DFT results

formula	case	theory	remark	infrared intensity (per cell, field normal to the surface) [km/mol]
(101)-oriented alpha-cristobalite SiO2 with 4.9 Q3 Si-OH surface sites per nm²	band of the bend of CH bonded to two C and Ru (mixed with the C-C stretch of CH bonded to two C and Ru; the 3rd highest in wavenumber of 6 such; 2 modes per cell) at the reacting site before the step O-Ru(C5H5)(CO)2* + H2O → O-Ru(OH)(CO)2* + CpH (earlier: RuCpEt(CO)2 binds at O-H and loses Et as C2H6), slab model with a cell area of 1.6 nm²	PBEsol	not checked against measurements	2.8